NbPt2 [Cmcm, No. 63]; DFT (PBEsol) (remark: doubtful: this method may have relaxed the cell to another structure than the given one); resistivity at 300 K 30.3 μΩ cm
rhombohedral LaCuO3; DFT (PBEsol); resistivity at 300 K 25.9 μΩ cm
TaWMo2 [C2/m, No. 12]; r2SCAN meta-GGA; resistivity at 300 K 4.5 μΩ cm
TiNbAu [P4/nmm, No. 129]; DFT (PBEsol); resistivity at 300 K 25.5 μΩ cm
BaMgAgGe2 [I-4m2, No. 119]; DFT (PBEsol); resistivity at 300 K 18.1 μΩ cm
CoNiCuAl3 [P3m1], -0.8% biaxial strain in the (11-20) plane; DFT (PBEsol); resistivity at 300 K 8.6 μΩ cm
Y3SeS2 [P-3m1]; r2SCAN meta-GGA; resistivity at 300 K 38.5 μΩ cm
Ir2PdZn4 [I4/mmm, No. 139]; DFT (PBEsol); resistivity at 300 K 7.2 μΩ cm